r2SCAN+rVV10 with HSE06 band edges run on bilayer with HfNCl on top of WS₂ (remark: this method failed a lab check: barrier for holes) finished: valence band lineup (WS₂ measured from HfNCl) = 1.62 eV
r2SCAN+rVV10 with HSE06 band edges run on InOBr on WSe2 (remark: this method failed a lab check: barrier for holes) finished: valence band lineup (WSe₂ measured from InOBr) = 2.68 eV
r2SCAN+rVV10 with HSE06 band edges run on bilayer with Mo₀.₅W₀.₅S₂ on top of WSeTe (remark: this method failed a lab check: barrier for holes) finished: valence band lineup (WSeTe measured from Mo₀.₅W₀.₅S₂) = 1.34 eV
r2SCAN+rVV10 with HSE06 band edges run on bilayer with ScOBr on top of CdI₂ (remark: this method failed a lab check: barrier for holes) finished: valence band lineup (CdI₂ measured from ScOBr) = 1.45 eV
r2SCAN+rVV10 with HSE06 band edges run on bilayer with SnS on top of PdSe₂ (remark: this method failed a lab check: barrier for holes) finished: valence band lineup (PdSe₂ measured from SnS) = -0.681 eV
r2SCAN+rVV10 with HSE06 band edges run on SnS on MoSSe (remark: this method failed a lab check: barrier for holes) finished: valence band lineup (MoSSe measured from SnS) = -0.422 eV
r2SCAN+rVV10 with HSE06 band edges run on MgBr2 on SnSe2 (remark: this method failed a lab check: barrier for holes) finished: valence band lineup (SnSe₂ measured from MgBr₂) = 1.54 eV
r2SCAN+rVV10 with HSE06 band edges run on bilayer with TeO₂ on top of In2Se3-oct (remark: this method failed a lab check: barrier for holes) finished: valence band lineup (In₂Se₃-oct measured from TeO₂) = -0.287 eV